| Compound | Space group | Case | Theory | Remark | Result | experiment |
|---|---|---|---|---|---|---|
| MgHfNiZn | F-43m, no. 216 | - | r²SCAN | - | DOS within ~0.2 eV of EF 0.514 states/eV per atom; mean Fermi speed 4.131 10⁵ m/s | - |
| Au2AgZn4 | R-3m | (0001) surface, 20.7 Å film | GAM | - | γ_surf 0.54 J/m² | - |
| Zr2Ta2Rh | I4/mmm, no. 139 | - | MACE-MPA-0 (machine-learned potential) | without LO-TO splitting | top zone-centre optical mode 193 cm-1 | - |
| BiFeO3 | R-3c, no. 167 | - | HSE06 | - | magnetization M 1.00 μB per atom | BiFeO3 (perovskite): saturation moment per atom 0.01 μB (in a saturating field, 5 K, weak ferromagnetism of canted antiferromagnet, epitaxial film, SQUID magnetometry) |
| Fe5Co2Ni | I4/mmm, no. 139 | neutral vacancy on the iron sublattice (V_Fe) (next to 8 Fe), 32-atom cell | r²SCAN | - | DOS within ~0.4 eV of EF 0.617 states/eV per atom; spin polarisation of the electronic states near the Fermi level -54.24 %; net μ_spin per cell 73.3 μB; largest atomic spin magnetic moment 3.140 μB | - |
| Li2RuSnO6 | Pnn2 | (100) surface, 9.8 Å film | vdW-DF | - | electron affinity χ 6.09 eV | - |
| ordered LiAlSe1.5S0.5 | C2, no. 5 | - | revTPSS | doubtful: it includes the strain energy of another functional's geometry | LiAlS2–LiAlSe2 mixing energy (I-42d endmembers as reference) 3.160 meV atom⁻¹ | - |
| Sr2Ca2In2N | I4_1/amd, no. 141 | - | r²SCAN | - | average volume per atom 27.5 A^3/atom | - |
| Ni4Al(100) slab | Imma, no. 74 | 7.6 Å film | HSE06 | - | calculated bandgap energy 0.00 eV | - |
| MoAl2 | Cmcm | (001) surface, 5.5 Å film | HSE06 | - | calculated bandgap energy 0.00 eV | bulk MoAl2 (phase not stated): band gap 0 eV (metallic, no gap) |
| Ni6Zn2Ge | P-62m, no. 189 | - | r²SCAN | - | average volume per atom 11.4 A^3/atom | - |
| WFePt2(110) slab | P4/mmm, no. 123 | 7.7 Å film | PBEsol | - | electron work function 5.02 eV | - |
| Hf6PdGa2(10-10) slab | P-62m, no. 189 | 13.5 Å film | HSE06 | - | electron work function 4.12 eV | - |
| HfGaAl2 | Fmmm | - | LDA | - | DOS within ~0.4 eV of EF 0.307 states/eV per atom | - |
| In3Ga3PAs5 | Pm | Ge substituting for In (next to 2 As and 2 P), 1 in 6 | LDA | doubtful: it includes the strain energy of another functional's geometry | substitution energy E_sub 1.05 eV | - |
| Nb2O5 | Pmmn, no. 59 | - | SOGGA | - | me* 0.61 m0 | Nb2O5 (phase not stated): electron mass 3 m_e (density-of-states) |
| Ba3Co4Ge4 | I-43m, no. 217 | neutral vacancy on the barium sublattice (V_Ba), 33-atom cell, from the pure elements | r²SCAN | doubtful: a missing or small moment may come from starting with too little spin, or none | defect formation enthalpy ΔHf 2.29 eV | - |
| Y6SiTe3S2 | C2/m, no. 12 | neutral vacancy on the yttrium sublattice (V_Y) (site 2 of 2), 36-atom cell, from the pure elements | rev-vdW-DF2 | doubtful: it includes the strain energy of another functional's geometry | defect formation enthalpy ΔHf 2.26 eV | - |
| Ca2Pt3CuAs4 | P-4m2, no. 115 | neutral copper on the arsenic site (Cu_As) (site 1 of 3), 30-atom cell, from the pure elements | PET-OMat-S (machine-learned potential) | - | defect formation enthalpy ΔHf 0.44 eV | - |
| MgFeBi2O6 | R3 | Sc substituting for Mg, 1 in 4 | PBEsol | - | substitution energy E_sub -1.54 eV | - |
| Nb3VO8 | Pm, no. 6 | - | SevenNet-l3i5 (machine-learned potential) | doubtful: the cell and its end members may not have kept one structure | VO2–NbO2 mixing energy (Pnma endmembers as reference) -97.42 meV atom⁻¹ | - |
| MgNi4P2 | R-3m | - | PET-OMat-S (machine-learned potential) | - | formation energy per atom -0.46 eV per atom | - |
| L12 Ni3Sn | Pm-3m | (111) surface, 6.4 Å film | r²SCAN | - | γ_surf 1.51 J/m² | - |
| LaPu2B6C3 | R-3m | - | SOGGA | not the ground state | magnetization M 0.76 μB per atom | - |